Crystal	Case	Functional	Isotropic ¹¹B hyperfine coupling constant [MHz]	Dipolar hyperfine coupling T of ¹¹B (A∥ = a_iso + 2T) [MHz]	e²qQ/h for ¹¹B [MHz]	N↑ − N↓ in the atom's Voronoi cell [electrons]
h-BN	C–C defect pair (C_B–C_B), at the measured lattice, charge +1, spin 1/2, about C2v symmetry, nucleus: B with 3 N at 1.43 to 1.47 Å, 2.51 Å from the atom with the most spin, mean of 2 alike	PBEsol on HSE06 geometries	-0.59	-1.02	3.21	0.022